DFT-HSE06 predicts that a near-interface Ga dangling bond with three N back-bonds at Si₃N₄ on both polar faces of Al₀.₂₅Ga₀.₇₅N (0.6 Å into the Al0.25Ga0.75N from interface 1, the metal face, (0001), of Al0.25Ga0.75N against Si3N4, total charge 0, reaction: among the atoms of Ga• + HF, a step that breaks Al-H and N-H and forms H-H) (remark: one path at one site in one model; a carrier stays in the bands, so the reacting atoms have another charge; not checked against measurements) has a reaction energy (final less initial state) of 0.89 eV.

DFT-r2SCAN predicts that Ga on Ge's site in zinc-blende GeSi [F-43m] (ordered model, charge -1) has a distance from Ga to Si (the 4 nearest Si) of 2.38 Å and a stretching force constant between Ga and Si (the 4 nearest Si) of 7.1 eV/Å².

rev-vdW-DF2 gives cyclic CH₂CHCHCHCHCH adsorbed on the Ir(211) surface (remark: this method missed its lab check) a formation energy (against CH4(g) and H2(g)) of 3.39 eV.

r2SCAN-D4//ωB97X-D3(BJ) predicts that the gas-phase ligand exchange IrCp(CO)2 + Al(CH3)3 → Ir(CH3)(CO)2 + Al(CH3)2Cp (remark: not checked against measurements) has a reaction enthalpy at 298 K of 153.5 kJ/mol.

HSE06-D3//r2SCAN+rVV10 gives AlCl₃ adsorbed on hydroxylated β-Ga₂O₃(010) with 5.8 terminal OH and 5.8 bridging OH per nm² (coverage 0.73 per nm², reacted: split into AlCl2 (on O) and Cl (on Ga), 1 Al-Cl bond opened) (remark: not checked against measurements; counts from the monomer, though the vapour can be largely dimers; other products may be lower) a reactive adsorption energy from the gas (negative if exothermic) of -3.18 eV.

DFT (LDA) gives Ce-doped polar orthorhombic ZrO₂ (Pca2₁) with Ce on 6.25% of cation sites ((001)-oriented film at 0% biaxial strain, single Zr₃₀Ce₂O₆₄ special quasirandom structure) (remark: not checked against measurements) a computed band gap (counting any defect levels) of 2.1 eV.

transition-state theory on optB88-vdW//r2SCAN+rVV10 predicts that the reaction O-H* + HfCp(OMe)3 → O-Hf(C5H5)(OMe)2* + MeOH (HfCp(OMe)3 = (cyclopentadienyl)trimethoxohafnium) on amorphous WO₃ with an OH density of 4.1 nm⁻², as a model of native W oxide (supercell area 1.46 nm², p_gas = 10 Pa) (remark: r2SCAN+rVV10 missed its lab check on sticking probabilities; an upper limit; no saddle was found; one patch of a glass that a learned potential made) has a log10 of the reaction probability per collision (250 °C) of 0.0.

LAK with a full core hole on r2SCAN geometries gives an O atom (neighbours Ga at 1.88 Å (which has 4 O), Ga at 1.95 Å (4 O), Ga at 2.02 Å (4 O); 1.68 Å from the defect) at an O vacancy (charge +2; the missing O was bonded to 1 In and 2 Ga; nearest metals Ga at 1.9 Å, Ga at 2.0 Å, In at 2.4 Å, Ga at 3.3 Å and Ga at 3.5 Å) in a-InGaZnO₄ (low density, 4.75 g/cc) (remark: such values missed their lab check; a learned potential made the glass) a shift of the onset of the O K-edge absorption (relative to the same atom without the defect) of 0.14 eV and a shift of the centroid of the O K-edge absorption (relative to the same atom without the defect) of -0.17 eV.

HSE06 on r2SCAN geometries predicts that an O atom (bonded to 1 In, 2 Ga and 1 Zn at 1.86 to 2.19 Å) in amorphous 3:1:2 indium-gallium-zinc oxide (undefected host, quenched structure no. 1) (remark: such values missed their lab check; a learned potential made the glass; the sign means little, as η is near 1) has a quadrupole coupling C_Q of ¹⁷O of -3.34 MHz.

a collision-limit estimate on ωB97M-V//PBE0-D3(BJ) predicts that the gas-phase reaction AlF3(AsH3) → AlF3 + AsH3 (remark: not checked against measurements) has a log10 of an upper bound on the high-pressure rate constant in s⁻¹ (200 °C) of 9.6, a log10 of an upper bound on the high-pressure rate constant in s⁻¹ (300 °C) of 10.8 and a log10 of an upper bound on the high-pressure rate constant in s⁻¹ (400 °C) of 11.7.

r2SCAN with HSE06 band edges predicts that a Cr_Si center in Si (remark: less sure for a partly filled d or f shell; a charge may not be stable; this method missed its lab check) has a transition level above valence band (0/-1) of 1.06 eV and a transition level below conduction band (0/-1) of 0.08 eV.

r2SCAN+rVV10 gives the reaction Ru(EtCp)2 → Ru(EtCp)* + EtCp* (Ru(EtCp)2 = bis(ethylcyclopentadienyl)ruthenium) at a full inhibitor layer of acetic acid (bound by AcOH → C2H3O2* + ½ H2; 6.7 per nm²), less one molecule per cell, on clean copper (111) surface (supercell area of 1.48 nm²) (remark: not checked against measurements; an unconfirmed saddle; the inhibitors move aside, over an unknown barrier) a transition-state energy (relative to the separated reactants) of 2.74 eV, an activation barrier (from the adsorbed state) of 3.49 eV and a shift of the transition-state energy by the inhibitor (inhibited less uninhibited surface, each at its best site) of 2.88 eV.

ωB97X-D3(BJ) gives gaseous Rh(EtCp)(CO)2⁻ (doublet, anion of: dicarbonyl(ethylcyclopentadienyl)rhodium) a shortest Rh-C distance (center to ligand) of 1.852 Å, a longest Rh-C distance (center to ligand) of 2.570 Å, a C-Rh-C angle of 95 degrees, a smallest C-Rh-EtCp angle of 131 degrees and a largest C-Rh-EtCp angle of 134 degrees.

r2SCAN+rVV10//rev-vdW-DF2 predicts that decomposition of adsorbed Si(CH₃)₃ to adsorbed Si(CH₃)₂ and adsorbed CH₃ on the Mo(110) surface (remark: the same calculation in rev-vdW-DF2 missed its lab check) has an activation barrier from the adsorbed reactant of 0.50 eV.

DFT-PBEsol gives the band of the bend of OH bonded to two Hf (the highest in wavenumber of 3 such; one mode per cell) at the reacting site after the step O-H* + MoO2Cl2 → O-MoO2Cl* + HCl on hydroxylated m-HfO₂(1̄11) with 2.3 terminal and 2.3 bridging OH groups per nm² (simulation cell of 1.3 nm²) (remark: not checked against measurements; the product may have lower forms) an infrared intensity (per cell, field normal to the surface) of 0.5 km/mol.

scalar-relativistic r2SCAN gives an isolated neutral Cl–As atom pair (lowest state identified, spin-unrestricted SCF) an expectation value of S² (0.5 Å apart) of 6.01, an expectation value of S² (0.6 Å apart) of 2.01, an expectation value of S² (0.7 Å apart) of 2.01, an expectation value of S² (0.8 Å apart) of 2.01, an expectation value of S² (0.9 Å apart) of 2.01 and an expectation value of S² (1 Å apart) of 2.01.

LDA on r2SCAN+rVV10 geometries predicts that a slab model of the antipolar orthorhombic Pbca Hf₀.₅Zr₀.₅O₂ (211) surface (free-standing, 5 cation layers) (indices defined for lattice constants 10.0, 5.2, 5.1 Å, hafnium and zirconium occupying alternate planes, double-sided adsorption with 8 H₂O per side in a 90 Å² cell) (remark: not checked against measurements) has an energy relative to the bulk monoclinic (P21/c) phase and free H2O at 0 K of -165.3 meV per cation and an energy of the crystal that it was cut from relative to the bulk monoclinic (P21/c) phase of 26.8 meV per cation.

DFT-r2SCAN predicts that an O atom (bonded to 2 Ga and 1 Zn; 2.88 Å from the defect) at an O vacancy holding two H (charge +2; as one H on metal and a hydroxyl; the missing O was bonded to 1 In, 1 Ga and 1 Zn; nearest metals Ga at 2.1 Å, Zn at 2.5 Å, In at 2.7 Å, Zn at 3.3 Å and Ga at 3.5 Å) in amorphous 1:3:6 indium-gallium-zinc oxide (remark: such values missed their lab check; a learned potential made the glass) has a quadrupole coupling C_Q of ¹⁷O of 5.08 MHz and a field-gradient asymmetry η of 0.53.

transition-state theory on HSE06-D3(BJ)//r2SCAN+rVV10 predicts that the reaction C7H5O2* + H* → PhCOOH at a full inhibitor layer of benzoic acid (bound by PhCOOH + NH2* → C7H5O2* + NH3; 4.3 per nm²) on amorphous Si₃N₄, surface groups: 4.3 NH₂/nm² + 4.3 NH/nm² (supercell area of 1.16 nm²) (remark: r2SCAN+rVV10 missed its lab check on layers' densities and losses; its edge-sharing tetrahedra may be unusually reactive; one patch of a glass that a learned potential made; other bonds change too; the loss may only thin the layer; the saddle may be that of another motion; the slab has a lower form) has a log10 of the net rate per site in s⁻¹, ignoring competing reactions (150 °C) of -21.4, a log10 of the net rate per site in s⁻¹, ignoring competing reactions (250 °C) of -13.6, a log10 of the net rate per site in s⁻¹, ignoring competing reactions (350 °C) of -8.4 and a log10 of the net rate per site in s⁻¹, ignoring competing reactions (450 °C) of -4.7.

DFT-r2SCAN gives an O atom (bonded to 3 In and 1 Zn; 2.97 Å from the defect) at interstitial H (charge -1; as H on metal; nearest metals In at 2.0 Å, In at 2.0 Å, In at 2.5 Å, In at 3.0 Å and Zn at 3.1 Å) in amorphous In-Ga-Zn oxide (In:Ga:Zn = 10:1:1) (remark: not checked against measurements; a learned potential made the glass; usually not the lowest form at this charge; without the cell's charged background, about 0.2 eV higher per unit of positive charge; with the core hole its sign may differ) an initial-state O 1s binding-energy shift (relative to its element's mean in the defect-free film) of -0.52 eV and an initial-state O 1s binding-energy shift (relative to the same atom without the defect) of 0.00 eV.

PBEsol + transition-state theory with r2SCAN vibrations gives W₅Si₃ [I4/mcm] (0.2 at.% Si-rich) (remark: the same calculation in r2SCAN missed its lab check on diffusion in compounds; leaves out a mechanism that could be faster; a lower path may exist) a Arrhenius activation energy at 300 °C of the net-transport (not tracer) diffusivity of W (in the basal plane) of 4.43 eV, a log10 of the net-transport (not tracer) diffusivity of W in cm²/s at 100 °C (in the basal plane) of -62.4, a log10 of the net-transport (not tracer) diffusivity of W in cm²/s at 300 °C (in the basal plane) of -41.8 and a log10 of the net-transport (not tracer) diffusivity of W in cm²/s at 400 °C (in the basal plane) of -36.0.

ωB97M-V/SMD//B3LYP-D4 gives the aqueous cleavage of the Si-Si bond of Si(SiH3)(CH3)(OH)-SiH3 (a cluster model of silicon with carbon) by F⁻ (1 M etchant, 3 more waters treated explicitly, associative channel) (remark: this method missed its lab check) a Gibbs energy of the product complex relative to the separated reactants (25 °C) of -66.7 kJ/mol.

r2SCAN-D4//ωB97X-D3(BJ) gives the gas-phase ion-pair formation e⁻ + TeMe(SMe) → Te(SMe)⁻ + CH3⁺ + e⁻ (remark: not checked against measurements) a thermochemical threshold energy at 0 K of 10.23 eV.

transition-state theory on r2SCAN+rVV10 gives MoO2Cl2 adsorbed on a full inhibitor layer of aniline (bound by aniline → C6H6N* + ½ H2; 1.9 per nm²) on clean ruthenium (0001) surface (supercell area of 1.57 nm²) (remark: not checked against measurements; with estimated vibrations) a Arrhenius activation energy of molecular desorption (400 °C) of 3.12 eV, a log10 of the prefactor of molecular desorption in s⁻¹ (400 °C) of 17.4, a log10 of the rate constant of molecular desorption in s⁻¹ (250 °C) of -12.7, a log10 of the rate constant of molecular desorption in s⁻¹ (400 °C) of -6.0 and a log10 of the rate constant of molecular desorption in s⁻¹ (550 °C) of -1.7.